Simulation summary

Q: What does a learned potential, on a structure that the potential relaxed and DFT didn't give for SiB12S (space group R3m)?
A: The MLIP-relaxed volume (no DFT relaxation) is 8.82 Å³/atom, the E_f (MLIP energy and geometry, not DFT-relaxed) is -0.215 eV per atom and the machine-learned force field energy above the hull of competing phases (MLFF-optimised geometry, not optimised by DFT) is -63 meV/atom.